DFT results

1. Ga4BAs5 (R3m, rhombohedral): PET-OMat-S (machine-learned potential) enthalpy of formation -0.14 eV/atom
2. Zr2SiP3 (P-4m2, tetragonal): DFT-HSE06 (remark: doubtful: it includes the strain energy of another functional's geometry) enthalpy of formation -1.02 eV/atom
3. CrAu5 (P4/mmm, tetragonal): AM05 (remark: not the ground state; doubtful: it includes the strain energy of another functional's geometry) enthalpy of formation 0.12 eV/atom
4. AgNiCu2 (Pmm2, orthorhombic): DFT (LDA) enthalpy of formation 0.11 eV/atom
5. Na2Ta2SeS3 (P3m1, trigonal): DFT-r2SCAN enthalpy of formation -1.31 eV/atom
6. InZn4Al2 (C2/m, monoclinic): DFT-HSE06 (remark: doubtful: it includes the strain energy of another functional's geometry) enthalpy of formation 0.10 eV/atom
7. KNa2Sb (Fm-3m): AM05 enthalpy of formation -0.39 eV/atom
8. MoGaOCl4 (C2): r²SCAN+rVV10 enthalpy of formation -1.28 eV/atom
9. CaMg3Zn (I4mm, tetragonal): DFT-PBEsol enthalpy of formation -0.05 eV/atom
10. Rb2PtP2 (Cmcm, orthorhombic): DFT-HSE06 (remark: doubtful: it includes the strain energy of another functional's geometry) enthalpy of formation -0.62 eV/atom
11. TaCu2In (Fm-3m): OFR2 enthalpy of formation 0.18 eV/atom
12. MgSn2As2 (Cmc21): DFT (LDA) (remark: doubtful: it includes the strain energy of another functional's geometry) enthalpy of formation -0.13 eV/atom